DFT results

Calculations on a nearest-neighbor La_Hf–F_i pair in monoclinic HfO2 with DFT-HSE06 (remark: F_i can rearrange into a lower defect) yield an Eb (Fermi level in the middle of the gap, positive means attraction) of 0.54 eV and an Eb (Fermi level at the conduction band minimum, positive means attraction) of 0.54 eV.